First-principles data

When VCoNi2Si5 in Imm2 is calculated with SevenNet-l3i5 (machine-learned potential), the ΔEf is -0.41 eV per atom.

When Ti2Si5C7 in R3m is calculated with DFT-r2SCAN, the a is 3.142 Å and the cell parameter along the c axis is 54.59 Å.

When the (010) face of Ru5Pt2 in Immm (7.6-Å-thick slab) is calculated with DFT-r2SCAN, the mean distance to the closest neighbouring atom is 2.584 Å, the slab thickness d between the centres of the outermost atoms is 5.721 Å and the shortest interatomic distance d_min is 2.523 Å.

We ran PET-OMat-S (machine-learned potential) on Sr2MgCd3Sb2Bi2 in Cm and found that its transverse acoustic velocity vT in polycrystalline form is 1.560 km s⁻¹ and its elastic-constant Debye temperature TD is 163.0 K.

When the (110) face of Heusler VNi2Al (10.1-Å-thick slab) is calculated with DFT-PBEsol, the workfunction is 4.62 eV.

We ran TM on the (110) face of CaPtH4 in Immm (12.0-Å-thick slab) and found that its electron affinity (EA) is 3.75 eV.

We ran DFT-r2SCAN on Sr3Zn3Si2Ge in R32 and found that its D(E) averaged from about 0.4 eV below to about 0.4 eV above EF is 0.306 states/eV per atom, its G_VRH is 39.82 GPa, its E_VRH is 95.81 GPa, its enthalpy of mixing ΔH_mix from the P-6m2 end members SrZnSi and SrZnGe is -0.310 meV atom⁻¹, its Poisson's ratio (Voigt–Reuss–Hill average) is 0.203 and its longitudinal wave speed cL in a polycrystal is 4.881 km s⁻¹.

We ran MACE-MPA-0 (machine-learned potential) on Ga2SbS4 in I4/m and found that its ΔEf is -0.45 eV per atom.

When Ir3B2 in Fdd2 is calculated with BEEF-vdW (remark: doubtful: it includes the strain energy of another functional's geometry), the ΔEf is -0.15 eV per atom.

We ran PBEsol+D3 on SrCaMgPBi in Cmc2_1 and found that its mh* (harmonic average over directions) is 0.264 m_0.

We ran DFT-PBEsol on Ti4AgAu3Zn8 in I4/mmm and found that its atomic volume is 15.3 Å³ per atom.

We ran DFT-r2SCAN on the (11-20) face of InSnSb in P3m1 (4.3-Å-thick slab) and found that its workfunction is 4.26 eV.

We ran DFT-HSE06 on the (100) face of MgCdZn3Te5 in Imm2 (8.8-Å-thick slab) and found that its mean distance to the closest neighbouring atom is 2.662 Å, its slab thickness d between the centres of the outermost atoms is 7.315 Å and its shortest interatomic distance d_min is 2.604 Å.

We ran PBEsol+SOC on a neutral indium vacancy (site 3 of 3) in In3Al2N3P2 in Cm (supercell of 30 atoms) (remark: doubtful: the moment doesn't fit the electron count, so bands are partly filled on this k-mesh) and found that its total spin moment per cell is 0.836 Bohr magnetons, its maximum spin magnetic moment on a single atom is 0.268 Bohr magnetons and its maximum on-site orbital magnetic moment (absolute value) is 0.001 Bohr magnetons.

When the (101) face of Ag7Cu3 in P4/mmm (8.5-Å-thick slab) is calculated with DFT-HSE06, the D(E) averaged from about 0.2 eV below to about 0.2 eV above EF is 0.260 states/eV per atom.

When Ag2MoBr6 in R-3 is calculated with DFT (LDA) (remark: doubtful: it includes the strain energy of another functional's geometry), the ΔEf is -0.64 eV per atom.

When the (110) face of pyrite-type GeN2 in Pa-3 (8.3-Å-thick slab) is calculated with DFT-r2SCAN, the workfunction is 5.15 eV.

When copper on the magnesium site in BaMg2FeH8 in P-3m1 (substituted fraction x = 1/6) is calculated with PBE0, the calculated HOMO-LUMO energy gap ΔEHL is 1.992 eV, the total spin moment per cell is 1 Bohr magnetons and the maximum spin magnetic moment on a single atom is 0.435 Bohr magnetons.

When indium on the zinc site in ScHfRhZn in P4mm (substituted fraction x = 1/8) is calculated with DFT-r2SCAN, the a is 3.273 Å, the cell parameter along the c axis is 6.668 Å, the average nearest-neighbor distance at the 8-coordinate dopant site is 2.962 Å and the relative change in volume per atom is 1.758 %.

When a neutral indium vacancy (12-fold site) in Zr4MoIn3 in P4/mmm (supercell of 32 atoms) is calculated with DFT (LDA), the D(E) averaged from about 0.4 eV below to about 0.4 eV above EF is 0.674 states/eV per atom.

When a neutral magnesium vacancy in MgCd2ZnTe4 in Pmm2 (32-atom simulation cell, with respect to the elemental phases) is calculated with r2SCAN+rVV10, the formation enthalpy is 3.94 eV.

We ran DFT-PBEsol on Sc4Ga2Ge3O15 in Cc and found that its atomic volume is 12.1 Å³ per atom.

We ran DFT-r2SCAN on nitrogen on the oxygen site (next to 1 Ga and 1 Nb) in Ba2GaNbO6 in P4/mmm (substituted fraction x = 1/24) and found that its total spin moment per cell is 1 Bohr magnetons and its maximum spin magnetic moment on a single atom is 0.425 Bohr magnetons.

When silicon on the antimony site (site 2 of 4) in a sheet of Sb4Se3Te3 (substituted fraction x = 1/8) is calculated with DFT (LDA) (remark: doubtful), the workfunction is 5.03 eV.

We ran HSE03 on MgCu3Zn2 in P6_3/mmc and found that its D(E) averaged from about 0.4 eV below to about 0.4 eV above EF is 0.211 states/eV per atom.

We ran DFT-r2SCAN on the (11-20) face of Sr2CuSi in R3m (8.3-Å-thick slab) and found that its D(E) averaged from about 0.2 eV below to about 0.2 eV above EF is 0.665 states/eV per atom.

When zirconium on the tungsten site (site 1 of 2) in TaW2MoP4 in P3m1 (substituted fraction x = 1/8) is calculated with BEEF-vdW, the D(E) averaged from about 0.4 eV below to about 0.4 eV above EF is 0.399 states/eV per atom.

We ran HSE12s on Y6N5F in C2/m and found that its calculated band gap is 0.00 eV.

When phosphorus on the oxygen site (4-fold site) in Sr3Sc2O5Te in P4/mmm (5% P-doped) is calculated with DFT-PBEsol (remark: doubtful: the cell isn't fully relaxed), the total spin moment per cell is 0.098 Bohr magnetons and the maximum spin magnetic moment on a single atom is 0.030 Bohr magnetons.

We ran WC on the (100) face of La2AlSi in P2_1/m (17.5-Å-thick slab) and found that its workfunction is 3.49 eV.

When lead on the gallium site (next to 12 Ga) in HfGa7 in Fm-3m (substituted fraction x = 1/28) is calculated with DFT (LDA) (remark: doubtful: it includes the strain energy of another functional's geometry), the energy of substitution is 0.76 eV.

When Sc2Mn2CoAl in C2/m is calculated with PET-OMat-S (machine-learned potential), the bulk modulus B0 is 97 GPa.